Computed values

Crystal & Space group & Theory & Result \\
\hline
intermetallic SrCaPt & No. 62 & r²SCAN & average volume per atom 28.4 Å^3/atom \\
cesium potassium molybdenum oxide CsKMo$_3$O$_{10}$ & No. 2 & r2SCAN shifted to the HSE06 gap & lowest photon energy with direct absorption coefficient α$_{dir}$ ≥ 1 μm⁻¹ 4.83 eV; calculated absorption edge offset above E$_g$ 0.05 eV; lowest photon energy with direct absorption coefficient α$_{dir}$ ≥ 10 μm⁻¹ 4.96 eV; 589 nm absorption coefficient due to k-conserving transitions 0.00 per μm; photovoltaic efficiency limit of a 0.5 μm film from direct optical transitions 0.0 % \\
intermetallic Mg$_2$IrIn$_3$ & No. 194 & r²SCAN & real dielectric function ε$_1$(633 nm) 0.95; imaginary relative permittivity (2nk) at 633 nm 22 \\
CoNiSb & P4/nmm & r²SCAN & calculated electronic band gap 0.00 eV \\